Simulation summary

[DFT-r2SCAN] α-manganese arsenide(101̄1) slab (space group P6₃/mmc): surface energy = 0.94 J/m2
[DFT-r2SCAN] CoNi₇Si₈(012̄) slab (space group P1̄), no spin: surface energy = 2.00 J/m2
[DFT-r2SCAN] Zr3ON (space group R-3), (10-14) surface: surface energy = 1.97 J/m2
[DFT-r2SCAN] PrPt₅(101̄0) slab (space group P6/mmm): surface energy = 1.73 J/m2
[r2SCAN+rVV10] Be2Ge2AsP3 (space group C2), (001) surface: surface energy = 1.25 J/m2
[r2SCAN+rVV10] TlCu₂Te₃(133̄) slab (space group Cc): surface energy = 0.50 J/m2
[DFT-r2SCAN] In5SnSb3Te (space group P1), (203) surface: surface energy = 0.43 J/m2
[r2SCAN+rVV10] USnTe4 (space group Imm2), (013) surface (remark: perhaps lowered by a distortion): surface energy = 0.31 J/m2
[DFT (LDA)] Mo₅Cr₄(110) slab (space group I4/mmm), no spin: surface energy = 3.15 J/m2
[r2SCAN+rVV10] Ti2V2C3 (space group R-3m), (01-12) surface: surface energy = 2.96 J/m2
[DFT-r2SCAN] fcc ruthenium monohydride(111) slab: surface energy = 1.77 J/m2
[r2SCAN+rVV10] HfSe(112̄2) slab (space group P6̄m2): surface energy = 1.82 J/m2
[DFT-r2SCAN] Y₁₆Al₁₅TiO₄₈(121) slab (space group P1̄): surface energy = 1.63 J/m2
[DFT-r2SCAN] TiNi₂Cu(100) slab (space group Pmmn), no spin: surface energy = 2.08 J/m2
[DFT-r2SCAN] Li₁₅TlTa₁₆O₄₈(011) slab (space group P1̄): surface energy = 0.73 J/m2
[DFT-r2SCAN] Mn₂FeGaN(201) slab (space group C2/m): surface energy = 1.54 J/m2
[DFT-r2SCAN] Ba₃Ir₂O₉(011̄2) slab (space group R3̄c): surface energy = 0.51 J/m2
[DFT-r2SCAN] RuZn₁₆Sn₁₅As₂₄N₈(101) slab (space group P1): surface energy = 0.71 J/m2
[DFT-r2SCAN] Ca₃AlAs₃(100) slab (space group Pnma): surface energy = 0.54 J/m2
[DFT-r2SCAN] Zr₄CuGe(001) slab (space group P4/mcc): surface energy = 1.81 J/m2
[DFT-r2SCAN] AuCu3-type YTl3 (space group Pm-3m), (100) surface: surface energy = 0.68 J/m2
[DFT-r2SCAN] NiPt₈(301) slab (space group I4/mmm): surface energy = 1.71 J/m2
[r2SCAN+rVV10] normal spinel magnesium indium sulfide(211) slab: surface energy = 0.76 J/m2
[r2SCAN+U] CuCrTeO₆(010) slab (space group Pnn2): surface energy = 0.85 J/m2